First-principles data

| Compound | System | Functional | Remark | Result |
|---|---|---|---|---|
| Nb(N(CH3)2)5 adsorbed on the Si-terminated NbSi2(10-12) surface | - | optB88-vdW//rev-vdW-DF2 | the same calculation in rev-vdW-DF2 missed its lab check | adsorption energy (negative if bound) -1.18 eV; formation energy (against Nb(s), CH4(g), NH3(g) and H2(g)) 7.34 eV |
| germanium-doped Hf0.25Zr0.75O2 in the polar Pca2_1 phase, Ge on 3.12% of cation sites | zero pressure, one Zr24Hf7GeO64 SQS | HSE06 | not checked against measurements | Hill bulk modulus 197 GPa; Hill shear modulus 102 GPa |
| L21 Pd2ScAl | - | r2SCAN | the lattice has imaginary phonons at 295 K in one or more functionals | lattice constant a 6.343 Å |
| m-HfO2 | N substituting for O, lowest-energy structure taken separately for each charge | HSE06 | the supercell may bias an open shell's anisotropy; not checked against measurements | slope of the formation energy with tensile biaxial strain in the (001) plane (charge +2, Fermi level at the valence band top) -21 meV/%; slope of the formation energy with tensile strain under uniaxial stress along [100] (charge +2, Fermi level at the valence band top) 16 meV/% |